First-principles data

RhAu<sub>3</sub>Sn<sub>4</sub> (P2/m) by r²SCAN+rVV10 -> solar absorptivity of a planar surface 30 %, negative of the ratio of the real to the imaginary part of the permittivity at 633 nm 0.55, optical reflectivity at a wavelength of 633 nm 69 %, visible light transmission (VLT) at 10 nm film thickness 21 %, polarization-dependent reflectance difference (633 nm) 19 points, mean imaginary relative permittivity ε″ due to interband transitions in the 800–2500 nm range 41.1
ZnC<sub>5</sub> (P-3m1) by r²SCAN+rVV10 -> solar absorptivity of a planar surface 61 %, negative of the ratio of the real to the imaginary part of the permittivity at 633 nm 0.00, optical reflectivity at a wavelength of 633 nm 30 %
CaMgIn<sub>6</sub> (Fm-3m) by r2SCAN meta-GGA -> solar absorptivity of a planar surface 13 %, negative of the ratio of the real to the imaginary part of the permittivity at 532 nm 2.40, optical reflectivity at a wavelength of 532 nm 86 %, visible light transmission (VLT) at 10 nm film thickness 20 %, polarization-dependent reflectance difference (532 nm) 0 points
Sr<sub>2</sub>Mg<sub>3</sub>Al (R-3m) by r2SCAN meta-GGA -> solar absorptivity of a planar surface 29 %, negative of the ratio of the real to the imaginary part of the permittivity at 300 nm 1.15, optical reflectivity at a wavelength of 300 nm 61 %, visible light transmission (VLT) at 10 nm film thickness 43 %
TaSe<sub>3</sub> (P2<sub>1</sub>/m) by r2SCAN meta-GGA -> solar absorptivity of a planar surface 57 %, visible light transmission (VLT) at 200 nm film thickness 1 %, optical reflectivity at a wavelength of 633 nm 39 %, negative of the ratio of the real to the imaginary part of the permittivity at 633 nm 0.00, polarization-dependent reflectance difference (633 nm) 40 points
1T-NbTe<sub>2</sub> (P-3m1) by r²SCAN+rVV10 -> solar absorptivity of a planar surface 56 %, negative of the ratio of the real to the imaginary part of the permittivity at 633 nm 0.00, optical reflectivity at a wavelength of 633 nm 40 %
Li<sub>2</sub>Pt (P6/mmm) by r2SCAN meta-GGA -> solar absorptivity of a planar surface 43 %, negative of the ratio of the real to the imaginary part of the permittivity at 633 nm 0.00, optical reflectivity at a wavelength of 633 nm 52 %, visible light transmission (VLT) at 10 nm film thickness 29 %, polarization-dependent reflectance difference (633 nm) 40 points, second-highest principal plasma energy divided by the highest 0.45
BaZn<sub>2</sub>Sn<sub>2</sub> (P4/nmm) by r2SCAN meta-GGA -> solar absorptivity of a planar surface 42 %, negative of the ratio of the real to the imaginary part of the permittivity at 532 nm 0.00, optical reflectivity at a wavelength of 532 nm 57 %, visible light transmission (VLT) at 10 nm film thickness 18 %
SrGaSi (P-6m2) by r²SCAN+rVV10 -> solar absorptivity of a planar surface 56 %, negative of the ratio of the real to the imaginary part of the permittivity at 633 nm 0.00, optical reflectivity at a wavelength of 633 nm 31 %, visible light transmission (VLT) at 10 nm film thickness 36 %, polarization-dependent reflectance difference (633 nm) 21 points
Nb<sub>8</sub>C<sub>7</sub> (Fm-3m) by r2SCAN meta-GGA -> solar absorptivity of a planar surface 42 %, negative of the ratio of the real to the imaginary part of the permittivity at 633 nm 0.00, optical reflectivity at a wavelength of 633 nm 51 %, visible light transmission (VLT) at 10 nm film thickness 22 %, polarization-dependent reflectance difference (633 nm) 0 points, second-highest principal plasma energy divided by the highest 1
PtSn<sub>4</sub> (Ccce) by r2SCAN meta-GGA -> solar absorptivity of a planar surface 32 %, negative of the ratio of the real to the imaginary part of the permittivity at 532 nm 0.33, optical reflectivity at a wavelength of 532 nm 67 %, visible light transmission (VLT) at 10 nm film thickness 12 %, polarization-dependent reflectance difference (532 nm) 8 points, second-highest principal plasma energy divided by the highest 0.93
rocksalt ScBi (Fm-3m) by r2SCAN meta-GGA -> solar absorptivity of a planar surface 53 %, negative of the ratio of the real to the imaginary part of the permittivity at 250 nm 0.13, optical reflectivity at a wavelength of 250 nm 42 %, visible light transmission (VLT) at 10 nm film thickness 25 %, polarization-dependent reflectance difference (250 nm) 0 points, second-highest principal plasma energy divided by the highest 1
CaGaSi (P-6m2) by r2SCAN meta-GGA -> solar absorptivity of a planar surface 54 %, negative of the ratio of the real to the imaginary part of the permittivity at 532 nm 0.00, optical reflectivity at a wavelength of 532 nm 39 %, visible light transmission (VLT) at 10 nm film thickness 43 %, polarization-dependent reflectance difference (532 nm) 20 points
SrCuZn (Pnma) by r2SCAN meta-GGA -> solar absorptivity of a planar surface 34 %, negative of the ratio of the real to the imaginary part of the permittivity at 555 nm 0.60, optical reflectivity at a wavelength of 555 nm 65 %, visible light transmission (VLT) at 10 nm film thickness 27 %, polarization-dependent reflectance difference (555 nm) 14 points, second-highest principal plasma energy divided by the highest 0.70
AgAl (P2<sub>1</sub>3) by r2SCAN meta-GGA -> solar absorptivity of a planar surface 25 %, negative of the ratio of the real to the imaginary part of the permittivity at 633 nm 0.71, optical reflectivity at a wavelength of 633 nm 78 %, visible light transmission (VLT) at 10 nm film thickness 10 %, polarization-dependent reflectance difference (633 nm) 0 points, second-highest principal plasma energy divided by the highest 1
CaCo<sub>2</sub>Si<sub>2</sub> (I4/mmm) by r2SCAN meta-GGA -> solar absorptivity of a planar surface 47 %, negative of the ratio of the real to the imaginary part of the permittivity at 633 nm 0.11, optical reflectivity at a wavelength of 633 nm 47 %, T<sub>vis</sub> (10 nm film) 41 %